[DFT (r2SCAN)] Ca6RuGa2 (P-62m): Vzz at the Ru nucleus = -0.28 ×10²¹ V/m², (Vxx − Vyy)/Vzz at the Ru site = 0.00, magnitude of the Ru quadrupole coupling constant = 3.08 MHz, highest Ru NQR frequency = 0.923 MHz, Vzz at the Ga nucleus = 7.86 ×10²¹ V/m², (Vxx − Vyy)/Vzz at the Ga site = 0.00
[DFT (r2SCAN)] Ta2Nb5Pt (I4/mmm): Vzz at the Ta nucleus = 16.5 ×10²¹ V/m², (Vxx − Vyy)/Vzz at the Ta site = 0.00, magnitude of the Ta quadrupole coupling constant = 1268 MHz, highest Ta NQR frequency = 272 MHz
[DFT (r2SCAN)] Sc5Mg4Zr (P4/mmm): Vzz at the Zr nucleus = 2.52 ×10²¹ V/m², (Vxx − Vyy)/Vzz at the Zr site = 0.00, magnitude of the Zr quadrupole coupling constant = 10.7 MHz, highest Zr NQR frequency = 3.21 MHz
[DFT (r2SCAN)] ZrPt7 (I4/mmm): Vzz at the Zr nucleus = -1.83 ×10²¹ V/m², (Vxx − Vyy)/Vzz at the Zr site = 0.00, magnitude of the Zr quadrupole coupling constant = 7.80 MHz, highest Zr NQR frequency = 2.34 MHz
[r²SCAN+rVV10] Pd3TiSe4 (P-43m): Vzz at the Ti nucleus = 0.00 ×10²¹ V/m², Vzz at the Se nucleus = -22.1 ×10²¹ V/m², (Vxx − Vyy)/Vzz at the Se site = 0.00
[DFT (r2SCAN)] VZn2 (Cmcm): Vzz at the V nucleus = -0.32 ×10²¹ V/m², (Vxx − Vyy)/Vzz at the V site = 0.45, magnitude of the V quadrupole coupling constant = 0.403 MHz, highest V NQR frequency = 0.085 MHz
[DFT (r2SCAN)] La8GaGe5 (I-4): Vzz at the Ga nucleus = -0.86 ×10²¹ V/m², (Vxx − Vyy)/Vzz at the Ga site = 0.00, magnitude of the Ga quadrupole coupling constant = 3.55 MHz, highest Ga NQR frequency = 1.77 MHz
[r²SCAN+rVV10] Ba3TlBr (P21/m): Vzz at the Tl nucleus = -17.5 ×10²¹ V/m², (Vxx − Vyy)/Vzz at the Tl site = 0.14, Vzz at the Br nucleus = -2.73 ×10²¹ V/m², (Vxx − Vyy)/Vzz at the Br site = 0.43, magnitude of the Br quadrupole coupling constant = 20.4 MHz, highest Br NQR frequency = 10.5 MHz
[DFT (r2SCAN)] InZr4N3 (P63/mmc): Vzz at the In nucleus = -24.0 ×10²¹ V/m², (Vxx − Vyy)/Vzz at the In site = 0.00, magnitude of the In quadrupole coupling constant = 448 MHz, highest In NQR frequency = 74.6 MHz
[DFT (r2SCAN)] BaIrB (Cmce): Vzz at the Ba nucleus = -14.5 ×10²¹ V/m², (Vxx − Vyy)/Vzz at the Ba site = 0.19, magnitude of the Ba quadrupole coupling constant = 82.9 MHz, highest Ba NQR frequency = 41.7 MHz, Vzz at the B nucleus = 1.97 ×10²¹ V/m², (Vxx − Vyy)/Vzz at the B site = 0.96
[DFT (r2SCAN)] Ta3Fe8In (P3m1): Vzz at the In nucleus = 1.17 ×10²¹ V/m², (Vxx − Vyy)/Vzz at the In site = 0.00, magnitude of the In quadrupole coupling constant = 21.8 MHz, highest In NQR frequency = 3.64 MHz
[DFT (r2SCAN)] La4ZnAl2 (R-3m): Vzz at the Zn nucleus = -0.43 ×10²¹ V/m², (Vxx − Vyy)/Vzz at the Zn site = 0.00, magnitude of the Zn quadrupole coupling constant = 1.28 MHz, highest Zn NQR frequency = 0.384 MHz, Vzz at the Al nucleus = -0.04 ×10²¹ V/m², (Vxx − Vyy)/Vzz at the Al site = 0.00